Calculated properties

formula & symmetry & case & method & result \\
\hline
LaY2Ir7Cu2 & C2/m & Ca substituting for Y, 1 in 6 & PBEsol & density of states within about 0.4 eV of the Fermi energy 0.730 states/eV per atom \\
Fe3Te4 & R-3 & Cl substituting for Te (3-fold site), 1 in 16 & LDA & density of states within about 0.4 eV of the Fermi energy 0.854 states/eV per atom; spin polarization ratio near the Fermi energy 3.51 %; total magnetic moment per cell 21.89 μB; maximum local spin moment 2.123 μB \\